Calculated properties

According to r²SCAN, a Zn atom (bonded to 4 O; 3.71 Å from the defect) at an O vacancy (charge 0; the missing O was bonded to 1 In and 3 Zn; nearest metals Zn at 1.8 Å, Zn at 1.8 Å, Zn at 1.8 Å, In at 2.2 Å and Zn at 3.1 Å) in amorphous indium-zinc oxide (1:3 In:Zn) (remark: such values missed their lab check; a learned potential made the glass; includes a lasting rearrangement of the glass) has a quadrupole coupling C_Q of ⁶⁷Zn of 21.8 MHz and a field-gradient asymmetry η of 0.57.
At the r²SCAN level, a Zn atom (bonded to 4 O; 3.08 Å from the defect) at an O vacancy holding one H (charge -1; as H on metal; the missing O was bonded to 1 In, 1 Ga and 1 Zn; nearest metals Ga at 1.4 Å, In at 1.8 Å, Zn at 2.2 Å, In at 3.2 Å and Zn at 3.3 Å) in amorphous In-Ga-Zn-O (In:Ga:Zn = 4:2:3) (remark: such values missed their lab check; a learned potential made the glass; it may ionize in a larger cell; metals trap two of the electrons, and in HSE06 such forms are almost never as stable as charge +1; the sign means little, as η is near 1) shows a quadrupole coupling C_Q of ⁶⁷Zn of 28.7 MHz and a field-gradient asymmetry η of 0.93.
According to r2SCAN with semicore states, a Zn atom (bonded to 4 O at 1.90 to 2.07 Å) in a-InGaZnO4 cooled at a rate of 3 × 10¹² K/s (sample 4, generated by quenching, no defect introduced) (remark: such values missed their lab check; a learned potential made the glass) has a quadrupole coupling C_Q of ⁶⁷Zn of -22.2 MHz.
According to r²SCAN, a Zn atom (neighbours O at 1.91, 1.96, 1.97 and 2.11 Å; nearest metal Ga at 3.07 Å; 3.98 Å from the defect) at an O vacancy (charge +2; the missing O was bonded to 2 In, 1 Ga and 1 Zn; nearest metals Ga at 2.1 Å, In at 2.3 Å, Zn at 2.5 Å, In at 2.7 Å and Ga at 3.6 Å) in amorphous In-Ga-Zn-O (In:Ga:Zn = 1:3:2) (remark: such values missed their lab check; a learned potential made the glass; includes a lasting rearrangement of the glass) has a quadrupole coupling C_Q of ⁶⁷Zn of -18.5 MHz and a field-gradient asymmetry η of 0.57.
According to HSE06 on r2SCAN geometries, a Zn atom (bonded to 4 O; 3.07 Å from the defect) at an O vacancy holding one H (charge -1; as H on metal; the missing O was bonded to 2 In, 1 Ga and 1 Zn; nearest metals In at 2.0 Å, Zn at 2.0 Å, Ga at 2.5 Å, In at 2.6 Å and Zn at 3.1 Å) in amorphous In-Ga-Zn-O (In:Ga:Zn = 1:3:6) (remark: such values missed their lab check; a learned potential made the glass; the structure isn't a minimum in HSE06; metals trap two of the electrons, and in HSE06 such forms are almost never as stable as charge +1; includes a lasting rearrangement of the glass) has a quadrupole coupling C_Q of ⁶⁷Zn of -17.1 MHz.
At the HSE06 on r2SCAN geometries level, a Zn atom (bonded to 4 O; 3.42 Å from the defect) at an O vacancy holding one H (charge +1; as H on metal; the missing O was bonded to 2 In and 2 Zn; nearest metals Zn at 2.2 Å, In at 2.2 Å, Zn at 2.6 Å, Zn at 2.6 Å and In at 2.7 Å) in amorphous In-Ga-Zn oxide (In:Ga:Zn = 5:1:6) (remark: such values missed their lab check; a learned potential made the glass) shows a quadrupole coupling C_Q of ⁶⁷Zn of -13.4 MHz.
At the HSE06 on r2SCAN geometries level, a Zn atom (bonded to 4 O; 2.74 Å from the defect) at interstitial H (charge -1; as H on metal; nearest metals Zn at 1.7 Å, In at 2.0 Å, Zn at 2.7 Å, In at 2.8 Å and In at 3.2 Å) in amorphous In-Zn oxide (In:Zn = 2:1) (remark: such values missed their lab check; a learned potential made the glass; usually not the lowest form at this charge) shows a quadrupole coupling C_Q of ⁶⁷Zn of 33.1 MHz.
According to HSE06 on r2SCAN geometries, a Zn atom (bonded to 4 O at 1.89 to 1.99 Å) in amorphous In-Ga-Zn oxide (In:Ga:Zn = 2:1:2) (defect-free, quenched sample 4) (remark: such values missed their lab check; a learned potential made the glass) has a quadrupole coupling C_Q of ⁶⁷Zn of 22.5 MHz.
According to r²SCAN, a Zn atom (bonded to 5 O; 2.82 Å from the defect) at interstitial H (charge -1; as a hydroxyl; nearest metals Zn at 2.3 Å, In at 2.5 Å, In at 2.8 Å, Zn at 2.8 Å and Ga at 3.1 Å) in amorphous In-Ga-Zn-O (In:Ga:Zn = 1:1:2) (remark: such values missed their lab check; a learned potential made the glass; it may ionize in a larger cell; metals trap two of the electrons, and in HSE06 such forms are almost never as stable as charge +1; includes a lasting rearrangement of the glass) has a quadrupole coupling C_Q of ⁶⁷Zn of 15.7 MHz and a field-gradient asymmetry η of 0.79.
At the LAK on r2SCAN geometries level, a Zn atom (bonded to 4 O; 2.61 Å from the defect) at interstitial H (charge -1; as H on metal; nearest metals Zn at 1.7 Å, Zn at 1.9 Å, Zn at 2.3 Å, Zn at 2.6 Å and Zn at 3.1 Å) in amorphous In-Zn oxide (In:Zn = 1:5) (remark: such values missed their lab check; a learned potential made the glass; usually not the lowest form at this charge) shows a quadrupole coupling C_Q of ⁶⁷Zn of -25.5 MHz.
At the r²SCAN level, a Zn atom (bonded to 4 O; 3.86 Å from the defect) at interstitial H (charge +1; as a hydroxyl; nearest metals Ga at 2.5 Å, Zn at 2.5 Å, Zn at 2.5 Å, Zn at 2.6 Å and Zn at 2.9 Å) in amorphous In-Ga-Zn-O (In:Ga:Zn = 1:1:4) (remark: such values missed their lab check; a learned potential made the glass) shows a quadrupole coupling C_Q of ⁶⁷Zn of 16.2 MHz and a field-gradient asymmetry η of 0.49.
According to LAK on r2SCAN geometries, a Zn atom (bonded to 5 O at 1.95 to 2.44 Å) in amorphous In-Ga-Zn-O (In:Ga:Zn = 2:1:1) (sample 6, generated by quenching, no defect introduced) (remark: such values missed their lab check; a learned potential made the glass) has a quadrupole coupling C_Q of ⁶⁷Zn of -18.6 MHz.
At the HSE06 on r2SCAN geometries level, a Zn atom (bonded to 3 O and 1 H; to 4 O without the defect; 1.79 Å from the defect) at an O vacancy holding one H (charge -1; as H on metal; the missing O was bonded to 1 In, 1 Ga and 2 Zn; nearest metals Zn at 1.9 Å, Ga at 1.9 Å, Zn at 2.4 Å, In at 3.2 Å and Ga at 3.4 Å) in amorphous In-Ga-Zn-O (In:Ga:Zn = 3:1:2) (remark: such values missed their lab check; a learned potential made the glass; it may ionize in a larger cell; metals trap two of the electrons, and in HSE06 such forms are almost never as stable as charge +1) shows a quadrupole coupling C_Q of ⁶⁷Zn of -18.3 MHz.
At the HSE06 on r2SCAN geometries level, a Zn atom (bonded to 4 O; 3.74 Å from the defect) at an O vacancy (charge +2; the missing O was bonded to 2 In and 1 Zn; nearest metals Zn at 2.0 Å, In at 2.4 Å, In at 2.5 Å, In at 3.4 Å and In at 3.5 Å) in amorphous In-Ga-Zn-O (In:Ga:Zn = 5:1:3) (remark: such values missed their lab check; a learned potential made the glass; the sign means little, as η is near 1) shows a quadrupole coupling C_Q of ⁶⁷Zn of 20.8 MHz.
According to r²SCAN, a Zn atom (bonded to 4 O at 1.94 to 2.07 Å) in amorphous indium-zinc oxide (1:2 In:Zn) (sample 2, generated by quenching, no defect introduced) (remark: such values missed their lab check; a learned potential made the glass) has a quadrupole coupling C_Q of ⁶⁷Zn of -19.3 MHz and a field-gradient asymmetry η of 0.84.
At the r²SCAN level, a Zn atom (bonded to 3 O and 1 H; to 4 O without the defect; 1.68 Å from the defect) at an O vacancy holding one H (charge +1; as H on metal; the missing O was bonded to 4 Zn; nearest metals Zn at 1.7 Å, Zn at 2.1 Å, Zn at 2.8 Å, Zn at 3.2 Å and Zn at 3.6 Å) in amorphous Ga-Zn oxide (Ga:Zn = 1:5) (remark: such values missed their lab check; a learned potential made the glass; includes a lasting rearrangement of the glass) shows a quadrupole coupling C_Q of ⁶⁷Zn of -5.4 MHz and a field-gradient asymmetry η of 0.23.